Task: estimate the r²SCAN result for an atomically thin sheet of GaGeScTe4.
Answer: theoretical bandgap energy 0.00 eV

Task: estimate the PET-OMAD-S (machine-learned potential) result for fluorite-type Ga2Pt (Fm-3m) (with the lattice vectors of PtAl2).
Answer: incompressibility 135 GPa